Simulation summary

r²SCAN-D4//ωB97X-D3(BJ) gives the gas-phase reaction SiH(CH$_{3}$)$_{3}$ + CH$_{3}$OH → SiH(CH$_{3}$)$_{2}$(OCH$_{3}$) + CH$_{4}$ an enthalpy change of the reaction at 298 K of -108.4 kJ/mol.